LAK on r2SCAN geometries gives an O atom (bonded to 2 In and 2 Ga at 1.89 to 2.39 Å) in underdense amorphous InGaZnO4 of density 5.53 g/cm³ (defect-free, quenched sample 5) (remark: such values missed their lab check; a learned potential made the glass) a C_Q(¹⁷O) of 3.07 MHz.